r²SCAN ΔSCF on r²SCAN+rVV10 geometries gives an O atom (bonded to C, and to Si of the surface) of intact adsorbed EtCOOH on bare Pnma-NiSi(010) (shortest cell edge along b) (surface coverage 0.89 nm⁻²) (remark: not checked against measurements; the thin slab distorts; the surface is metastable, as it has a lower form; at best metastable, as a reacted form is lower; a bond of the surface opens) a core-level O 1s binding-energy shift (relative to O bonded to C in gaseous EtCOOH, after adding the adsorbate-free surface's work function) of -1.99 eV, an initial-state part of the O 1s shift (relative to O bonded to C in gaseous EtCOOH, after adding the adsorbate-free surface's work function) of 1.09 eV and a final-state (screening) part of the O 1s shift (relative to O bonded to C in gaseous EtCOOH, after adding the adsorbate-free surface's work function) of -3.08 eV.

PBEsol (partly with r²SCAN force constants) + T-matrix and Boltzmann transport gives nitrogen vacancies in c-BN (+1 charge state, excluding phonon scattering by free carriers) (remark: the same calculation in r2SCAN missed its lab check on dopants that give free carriers; the defect's scattering is probably a little low; from a small supercell, whose images affect the defect strongly; a lower structure may have been missed; this charge state may not be the stable one) a lattice thermal conductivity (LTC) with 1 × 10^17 defects/cm^3 at T = 300 K of 867 W/mK, a 300 K lattice thermal conductivity at a defect density of 1E18 cm-3 of 852 W/mK, a κ$_{lat}$(300 K) at a defect concentration of 1×10¹⁹ cm⁻³ of 738 W/mK, a lattice contribution to the thermal conductivity at 300 K with 1 × 10²⁰ defects per cm³ of 419 W/mK and a κ$_L$ at 300 K with 1 × 10²¹ defects/cm³ of 166 W/mK.

PBE0-D3(BJ)/SMD//B3LYP-D4 gives the Si-O hydrolysis step in acidic wet etching of low-k OSG (modeled by the Si(CH$_3$)(OH)$_2$-OSi(OH)$_3$ cluster) with aqueous H$_3$O⁺ (microsolvated by 3 extra waters, 1 mol/L etchant, associative route) (remark: this method missed its lab check; probably too high, as the hydronium must stay beside the bond) a maximum Gibbs energy rise from the reactants or any minimum to a later transition state at 25 °C of 100.1 kJ/mol and a base-10 logarithm of the per-bond Eyring rate in s⁻¹ at 25 °C and an etchant concentration of 1 mol L⁻¹ of -4.8.

r²SCAN+rVV10 gives the reaction Ti-O + H2O → Ti-OH + H-O of one molecule with one Ti-O bond in a-TiSi$_2$O$_6$ (for cleavage of one typical Ti–O bond of length 1.8 Å, Ti center bound to 5 O, departing O bound to 1 Si and 1 Ti, Ti–O–Si angle 123°) (remark: a learned potential made the glass; other bonds change too) a ZPE correction to the energy of the reactant complex (relative to the isolated molecule and pristine glass) of 0.13 eV.

scalar-relativistic r²SCAN gives the Co + Ba system (two neutral atoms in free space) (most stable electronic state found within the spin-unrestricted approach) a ⟨S²⟩ at 0.3 Å of 3.76, a ⟨S²⟩ at 0.35 Å of 0.75, a ⟨S²⟩ at 0.4 Å of 0.75, a ⟨S²⟩ at 0.45 Å of 1.75, a ⟨S²⟩ at 0.5 Å of 3.76 and a ⟨S²⟩ at 0.6 Å of 0.75.

LAK predicts that Mg_Hf in the TiN(001)/a-HfO$_2$/TiN(001) stack with 5.2 excess O per nm² (3.1 Å from the electrode's outer plane at interface 1, in the amorphous HfO2, at a site bonded to 1 N + 7 O, 8.6×10¹³ per cm²) (remark: one site in one model; includes a wider rearrangement of the stack; only its sign was checked against measurements) has an electron Schottky barrier shift (positive if the effective work function rises) of 0.14 eV.

r²SCAN on HSE06 geometries gives a Ga–H defect pair (Ga$_\text{Si}$–H$_\text{i}$) in quartz (SiO$_2$) (#154) (charge -1, spin 1/2, about C1 symmetry, nucleus: O with 1 Si at 1.58 Å and 1 Ga at 1.84 Å, 1.84 Å from the atom with the most spin) (remark: this charge is never the stable one; in a test radical the isotropic part was over 25% off the all-electron value) an a$_{iso}$(¹⁷O) of -65.5 MHz and an anisotropic ¹⁷O hyperfine coupling constant b (A∥ = a + 2b) of -13.5 MHz.

PBE0-D3(BJ)//ωB97X-D3(BJ) predicts that gaseous RuCpH(CO)2 (name: dicarbonyl(cyclopentadienyl)hydridoruthenium) (remark: not checked against measurements) has a first vertical ionization energy of 8.35 eV and an IE_ad of 7.79 eV.

HSE06 gives Ga on the P site (Ga$_\text{P}$) in InP (spin magnetic moments of 3 and 2 μB in charge states +1 and 0, respectively) (remark: the same atoms are lower as another defect; the spin is unsure) a charge-state transition level (+/0) referenced to the VBM of 0.48 eV and a charge-state transition level (+/0) under the CBM of 0.87 eV.

LAK on r²SCAN geometries predicts that heavily B-doped diamond (Fd-3m, doping concentration 2.8 × 10²¹ cm⁻³, 1.56% of C lattice sites) (periodic charge-neutral doping, pristine r2SCAN lattice constants, SOC not included) (remark: the same calculation in HSE06 missed its lab check) has a hole optical effective mass of 0.525 m₀ and an ω$_p$ (unscreened) of 2.70 eV.

r²SCAN+rVV10 predicts that trimethylaluminium on clean Co(0001) (coverage 1.19 per nm², reacted: split into AlCH3 (on Co) and 2 × CH3 (on Co), 2 Al-C bonds opened) (remark: this method missed its lab check) has a reactive adsorption energy (against half a free Al2Me6 molecule) of -1.83 eV.

HSE06 (partly with r²SCAN force constants) + T-matrix and Boltzmann transport predicts that Ga on the Zr site (Ga$_\text{Zr}$) in monoclinic ZrO$_2$ (#14) (-1 charge state, 1 × 10²⁰ defects per cm³, excluding scattering by free carriers, isotropic average) (remark: the same calculation in r2SCAN missed its lab check on dopants that give free carriers; the defect's scattering is probably a little low; the host's anharmonic force constants fit less well than usual) has a κ$_{lat}$ at 300 K with the defect modeled as a pure force-constant perturbation of 9.30 W/mK.

r²SCAN-D4/SMD//B3LYP-D4 gives the aqueous cleavage of the Ge-O bond of GeF3-OSiH3 (a cluster model of SiGe's oxide) by OH⁻ (3 further explicit waters, etchant at 1 mol/L, associative path) (remark: this method missed its lab check; the change with temperature is unreliable; rough, as its top isn't a saddle) a base-10 logarithm of the per-bond Eyring rate in s⁻¹ at 80 °C and an etchant concentration of 1 mol L⁻¹ of 6.1.

a collision-limit estimate on CCSD(T)//PBE0-D3(BJ) gives the gas-phase reaction SiF3(OEt) → SiF2(OEt) + F (remark: not checked against measurements) an upper limit of log10 k∞ (k∞ in s⁻¹) at 200 °C of -57.9, an upper limit of log10 k∞ (k∞ in s⁻¹) at 300 °C of -44.7 and an upper limit of log10 k∞ (k∞ in s⁻¹) at 400 °C of -35.4.

r²SCAN+rVV10 gives polar orthorhombic (Pca21) Hf0.5Zr0.5O2 with Ge on 6.25% of the cation sites ((001) film at -3% biaxial strain, one quasi-random Hf15Zr15Ge2O64 cell, uniform polarization reversal with the polar and spacer layers swapping roles) a mean anion displacement between the two polarization states, relative to the cations of 0.567 Å and a path-averaged dynamical charge of the anion of -2.02 e.

scalar-relativistic LDA gives the Ca + Rh system (two neutral atoms in free space) (lowest state found, E(AB) − E(A) − E(B)) (remark: not checked against measurements) a pair interaction energy at an interatomic distance of 2 Å of -3.966 eV.

spin-polarized r²SCAN+rVV10 on geometries relaxed without spin predicts that a shorted capacitor of polar (Pca21) Hf0.5Zr0.5O2 (001) between Hf-ended HfN(111) electrodes (8 cation planes thick, ordered alloy, rock-salt HfN strained to fit the film, abrupt single-domain model, polarization counted from cubic fluorite) (remark: the same calculation in r2SCAN+rVV10 missed its lab check; the electrode is strained by up to 5.3%; includes any change in the interface's bonding) has an n-type SBH difference between polarization states (away from minus toward the electrode) of 0.33 eV.

harmonic transition-state theory on RPBE//rev-vdW-DF2 predicts that the reaction CNH* → NH* + C* on Si-terminated TaSi2(10-12) (remark: the barrier may be far too high, as the path may not begin at the reactant's lowest pose) has a log10 of the forward rate constant in s⁻¹ at 200 °C of 1.4, a log10 of the forward rate constant in s⁻¹ at 300 °C of 3.5 and a log10 of the forward rate constant in s⁻¹ at 400 °C of 5.0.

scalar-relativistic r²SCAN gives the Nb + Ta system (two neutral atoms in free space) (lowest state found, classical two-body scattering using the repulsive portion of V(R), COM collision energy) (remark: not checked against measurements) a diffusion cross section at 100 eV of 4.66 Å², a diffusion cross section at 300 eV of 3.16 Å², a diffusion cross section at 1000 eV of 1.87 Å² and a diffusion cross section at 3000 eV of 1.05 Å².

ωB97M(2)//PBE0-D3(BJ) gives gaseous NiCl2(tmeda) (tmeda: tetramethylethylenediamine) a broken-symmetry (BS) singlet energy referenced to the triplet of 20.2 kJ/mol.

r²SCAN+rVV10 predicts that W(NtBu)2(NMe2)2 adsorbed on hydroxylated bixbyite Y2O3(111), with 3.1 bridging OH per nm² (molecular adsorbate, areal density 0.52 nm⁻²) (remark: a bond of the surface opens) has a Bader charge on the adsorbate (net, positive for electron loss) of -0.19 e and an adsorbate-induced shift of the vacuum level of -0.10 eV.

PBEsol ΔSCF on r²SCAN+rVV10 geometries predicts that a C atom (bonded to H, 2 C and Hf; one of 5 alike) of intact adsorbed HfCp(NMe2)3 on Mo(110)-(2×1) with 0.5 ML of O in threefold hollow sites (surface coverage 0.89 nm⁻²) (remark: not checked against measurements; at best metastable, as a reacted form is lower; the hole is probably overscreened in this small cell; a charge-transfer final state, so the main line may lie higher) has a core-level C 1s binding-energy shift (relative to C bonded to H, 2 C and Hf in gaseous HfCp(NMe2)3, after adding the adsorbate-free surface's work function) of 0.22 eV.

r²SCAN+rVV10 predicts that Br_Se in free-standing monolayer 1T-HfSe$_2$ (remark: a shallow level, mostly set by the cell's size; depends on the cell's size; such values missed their lab check) has a charge-state transition level (+/0) referenced to the VBM of 0.76 eV, a charge-state transition level (+/0) under the CBM of 0.20 eV and a position of the +1/0 defect transition level relative to E$_{vac}$ of -5.14 eV.

r²SCAN+rVV10 gives the reaction APTES → C9H22NO3Si* + H* (by N-H scission, with the H going to the surface's N; APTES = (3-aminopropyl)triethoxysilane) on TiN (100), bare (in-plane cell area 1.16 nm²) (remark: the product is barely a minimum) a length of the new H-N bond in the product of 1.07 Å.

HSE06 on r²SCAN geometries predicts that a Zn atom (bonded to 3 O; to 4 O without the defect; 2.29 Å from the defect) at an O vacancy holding one H (charge -1; as H on metal; the missing O was bonded to 1 In, 1 Ga and 2 Zn; nearest metals Ga at 1.9 Å, Zn at 2.0 Å, Zn at 2.3 Å, In at 2.9 Å and Zn at 3.5 Å) in amorphous indium gallium zinc oxide with an atomic ratio of In:Ga:Zn = 1:3:6 (remark: such values missed their lab check; a learned potential made the glass; it may ionize in a larger cell; metals trap two of the electrons, and in HSE06 such forms are almost never as stable as charge +1) has a ⁶⁷Zn quadrupole coupling constant (C_Q) of 49.7 MHz.

a collision-limit estimate on CCSD(T)//PBE0-D3(BJ) with Lindemann falloff predicts that the gas-phase reaction CH3C(CH3)NH → CH3C(CH3)N + H (remark: not checked against measurements) has a log10 of the upper-bound first-order rate constant (s⁻¹) at 300 °C under 100 Pa of N$_2$ of -17.7.

rev-vdW-DF2 predicts that breakdown of COH already adsorbed on Al-terminated RuAl(100) into OH* and adsorbed C (remark: not checked against measurements) has a reaction energy relative to isolated adsorbed species, without coadsorbate interactions of -1.45 eV.

ωB97X-D3(BJ) gives gaseous InMe2(NC4H8)⁺ (doublet, cation of: dimethyl(pyrrolidino)indium) a zero-point energy of 5.175 eV.

optB88-vdW//rev-vdW-DF2 gives adsorbed cyclo-CCCH$_2$CHCHCCH$_2$CH on the (211) surface of rhodium (remark: the same calculation in rev-vdW-DF2 missed its lab check) a formation energy ΔE$_f$ with respect to gaseous CH$_4$ and H$_2$ of 7.88 eV.

r2SCAN predicts that Zr-Si divacancy in Zr2Si (I4/mcm) (remark: this method missed its lab check on diffusion in compounds; its lowest form is 2 × Si vacancy plus Si on Zr's site; a lower path may exist; uses lower magnetic states in which it wasn't relaxed) has a basal-plane migration energy of 1.63 eV, an activation enthalpy of diffusion perpendicular to c, ΔH$_f$ + ΔH$_m$, at stoichiometry and 300 °C of 7.37 eV and an E$_m$ (⊥ c) from the lowest metastable minimum on the path of 1.58 eV.

CCSD(T) with measured sublimation enthalpies and rev-vdW-DF2's formation energy of the solid predicts that the reaction MoCl$_4$(gas) + 6 SiH$_2$Cl$_2$(gas) ⟶ MoSi$_2$(solid) + 4 SiCl$_4$(gas) + 6 H$_2$(gas) has a change in enthalpy on reaction, ΔH, at 298 K of -5.75 eV.

PBE0-D3(BJ)//ωB97X-D3(BJ) gives the product complex of the gas-phase abstraction Ru(dmpd)2 + OH → Ru(CH3C(CH2)CHC(CH2)CH2)(dmpd) + H2O (doublet; dmpd: 2,4-dimethylpentadienyl) (remark: not checked against measurements) a H$_{rel}$ (298 K, separated reactants as zero) of -117.9 kJ/mol.